Calculated properties

Q: What does DFT (LDA) give for B20 CoGe in P213, #198 ([001]–[110] shear strain: +3.6%)?
A: The energy relative to the unstrained cell is 4.659 meV/atom and the shear stress is 3.565 GPa.

Q: What does PET-OMat-S (machine-learned potential) give for rhombohedral As2 Ga1 In1 in R-3m, #166 (under biaxial strain of +1.6% in the (0001) plane, other dimensions fixed)?
A: The energy relative to the unstrained cell is 4.445 meV/atom and the mean in-plane stress, positive in tension is 1.987 GPa.

Q: What does GFN1-xTB (tight binding) give for monoclinic Ge1 Si5 in C2/m, #12 (-3% strain applied along the [010] axis)?
A: The energy relative to the unstrained cell is 7.996 meV/atom and the uniaxial stress, positive in tension is -3.885 GPa.

Task: estimate the GFN1-xTB (tight binding) result for orthorhombic Ga1 In1 P2 in Pmn21, #31 (under biaxial strain of -2.25% in the (001) plane, other dimensions fixed).
Answer: energy relative to the unstrained cell 12.89 meV/atom and mean in-plane stress, positive in tension -4.020 GPa

Q: What does PBE+SOC give for cubic Se in Pm-3m, #221 (+1.2% (001) biaxial strain) (remark: doubtful)?
A: The energy relative to the unstrained cell is 3.635 meV/atom.

Q: What does rev-vdW-DF2 give for rhombohedral Mg1 O2 Zn1 in R-3m, #166 (-1.6% strain applied along the [1-100] axis)?
A: The energy relative to the unstrained cell is 1.974 meV/atom and the uniaxial stress, positive in tension is -3.894 GPa.

Q: What does PET-OMat-S+D3(BJ) (machine-learned potential) give for hexagonal Br3 Cs1 V1 in P63/mmc, #194 (-3% (0001) biaxial strain)?
A: The energy relative to the unstrained cell is 6.848 meV/atom and the mean in-plane stress, positive in tension is -1.308 GPa.

Q: What does PET-OMAD-S (machine-learned potential) give for hexagonal Co6 Li1 P4 in P-6m2, #187 (under biaxial strain of +4.5% in the (10-10) plane, other dimensions fixed)?
A: The energy relative to the unstrained cell is 59.02 meV/atom and the mean in-plane stress, positive in tension is 17.54 GPa.

Task: estimate the PET-OMat-S (machine-learned potential) result for Pt3Ni5Si4 in P3m1 (+2.25% biaxial strain in the (10-10) plane).
Answer: energy relative to the unstrained cell 7.669 meV/atom and mean in-plane stress, positive in tension 4.207 GPa

Q: What does rigid-ion Morse (force field) give for tetragonal Mg1 O6 Zn5 in P-4m2, #115 (+1.5% axial strain along [100] at fixed cross-section)?
A: The energy relative to the unstrained cell is 1.761 meV/atom and the uniaxial stress, positive in tension is 3.175 GPa.

Task: estimate the PBE+D3(BJ) result for monoclinic Al1 Cl3 in C2/m, #12 (under biaxial strain of -2.25% in the (001) plane, other dimensions fixed).
Answer: energy relative to the unstrained cell 7.515 meV/atom and mean in-plane stress, positive in tension -2.405 GPa

Task: estimate the PET-OMAD-S (machine-learned potential) result for hexagonal Ga1 Lu2 O6 Sc1 in P-6m2, #187 ([11-20]–[1-100] shear strain: +3%).
Answer: energy relative to the unstrained cell 1.266 meV/atom and shear stress 1.127 GPa

Task: estimate the Tersoff (force field) result for rhombohedral Ge3 Si1 in R3m, #160 ([0001]–[11-20] shear strain: +2.4%).
Answer: energy relative to the unstrained cell 2.065 meV/atom and shear stress 1.253 GPa

Q: What does rev-vdW-DF2 give for trigonal Ga1 Ge2 Sb1 Te5 in P3m1, #156 (+1.6% (0001) biaxial strain)?
A: The energy relative to the unstrained cell is 2.737 meV/atom and the mean in-plane stress, positive in tension is 0.987 GPa.

Q: What does DFT-PBE give for monoclinic Hg4 Se3 Te3 Zn2 in Pm, #6 (under biaxial strain of +3% in the (100) plane, other dimensions fixed)?
A: The energy relative to the unstrained cell is 15.07 meV/atom and the mean in-plane stress, positive in tension is 2.413 GPa.

Task: estimate the PET-OMat-S (machine-learned potential) result for hexagonal C2 Nb1 Ta1 in P-6m2, #187 (+0.75% (10-10) biaxial strain).
Answer: energy relative to the unstrained cell 2.046 meV/atom and mean in-plane stress, positive in tension 3.895 GPa

Q: What does bond-order (force field) give for tetragonal Cd3 Se1 Te2 in I-4m2, #119 (-2.4% strain applied along the [100] axis)?
A: The energy relative to the unstrained cell is 2.566 meV/atom and the uniaxial stress, positive in tension is -1.044 GPa.

Task: estimate the PET-OMat-S (machine-learned potential) result for a 2D slab of Se2 Te2 Ti1 V1 (isotropic in-plane strain of +1%).
Answer: energy relative to the unstrained cell 1.420 meV/atom and mean in-plane stress, positive in tension 0.623 N/m

Task: estimate the MEAM (force field) result for B2 PdAl in Pm-3m (+0.5% biaxial strain in the (110) plane).
Answer: energy relative to the unstrained cell 0.454 meV/atom and mean in-plane stress, positive in tension 1.088 GPa

Q: What does PET-OMat-S (machine-learned potential) give for rhombohedral Al3 N7 Sc2 Y2 in R-3m, #166 (+2.4% (0001) biaxial strain)?
A: The energy relative to the unstrained cell is 16.90 meV/atom and the mean in-plane stress, positive in tension is 9.870 GPa.

Q: What does DFT-PBE give for tetragonal O3 W1 in P-421m, #113 (under biaxial strain of +2.4% in the (001) plane, other dimensions fixed)?
A: The energy relative to the unstrained cell is 14.53 meV/atom and the mean in-plane stress, positive in tension is 6.375 GPa.

Task: estimate the DFT-PBEsol result for a 2D slab of Fe2 S1 Se1 (uniaxial Δa/a0 = +1.5%, with a the shortest lattice vector).
Answer: energy relative to the unstrained cell 1.139 meV/atom and uniaxial stress, positive in tension 0.916 N/m

Q: What does rigid-ion Morse (force field) give for rutile GeO2 in P42/mnm, #136 (-1.2% strain applied along the [001] axis)?
A: The energy relative to the unstrained cell is 2.031 meV/atom and the uniaxial stress, positive in tension is -5.832 GPa.

Task: estimate the PET-OMat-S (machine-learned potential) result for monoclinic Ge5 Si6 Sn5 in Cm, #8 (+1.5% (001) biaxial strain).
Answer: energy relative to the unstrained cell 3.883 meV/atom and mean in-plane stress, positive in tension 1.560 GPa

Task: estimate the MACE-MPA-0 (machine-learned potential) result for trigonal Co1 Fe1 Mn1 in P3m1, #156 (+2.4% strain applied along the [11-20] axis).
Answer: energy relative to the unstrained cell 3.097 meV/atom and uniaxial stress, positive in tension 3.482 GPa

Task: estimate the PET-MAD-S 1.6 (machine-learned potential) result for 10H-ZnS in P63mc, #186 (-3% axial strain along [1-100] at fixed cross-section).
Answer: energy relative to the unstrained cell 7.041 meV/atom and uniaxial stress, positive in tension -3.895 GPa

Q: What does SevenNet-0 (machine-learned potential) give for hexagonal Mo1 N1 in P63/mmc, #194 (+1.6% strain applied along the [11-20] axis)?
A: The energy relative to the unstrained cell is 1.879 meV/atom and the uniaxial stress, positive in tension is 3.818 GPa.

Q: What does DFT-PBEsol give for rock-salt ZnO in Fm-3m (-1% biaxial strain in the (110) plane)?
A: The energy relative to the unstrained cell is 2.249 meV/atom and the mean in-plane stress, positive in tension is -2.991 GPa.

Task: estimate the DFT-PBE result for Cs2PbO3 in Cmc21 (+2% uniaxial strain along [001]).
Answer: energy relative to the unstrained cell 2.000 meV/atom and uniaxial stress, positive in tension 1.435 GPa

Q: What does DFT-PBE give for a 2D slab of Sb2 Te3 (isotropic in-plane strain of +0.5%)?
A: The energy relative to the unstrained cell is 0.218 meV/atom and the mean in-plane stress, positive in tension is 0.364 N/m.

Task: estimate the PBE+D3 result for zinc-blende ZnTe (under biaxial strain of +2.25% in the (001) plane, other dimensions fixed).
Answer: energy relative to the unstrained cell 9.138 meV/atom and mean in-plane stress, positive in tension 2.111 GPa

Task: estimate the MACE-MPA-0 (machine-learned potential) result for cubic Mo1 Na4 O8 W1 in F-43m, #216 (+2.4% strain applied along the [110] axis).
Answer: energy relative to the unstrained cell 1.631 meV/atom and uniaxial stress, positive in tension 1.485 GPa